Computed values

compound; space group; method; result
V2CoIr; P4/mmm; r2SCAN meta-GGA; "Re(ε) at 633 nm -0.09; imaginary part of the relative permittivity at 633 nm 46"
Sr2CuMnO3S; No. 129; r2SCAN meta-GGA; "PDOS(EF) of strontium 4d orbitals per eV per atom of Sr 0.009; PDOS(EF) of copper 3d orbitals per eV per atom of Cu 0.13; PDOS(EF) of manganese 3d orbitals per eV per atom of Mn 0.39; PDOS(EF) of oxygen 2p orbitals per eV per atom of O 0.12; PDOS(EF) of sulfur 3p orbitals per eV per atom of S 0.14"